DFT results

CCHC(C)CO* on Ru(10-11); rev-vdW-DF2; nearest-neighbour C_ads–Ru_surf distance 2.08 Å; longest C-C bond length in the adsorbate 1.52 Å; C–H bond length in the adsorbate 1.09 Å; C–O bond length in the adsorbate 1.21 Å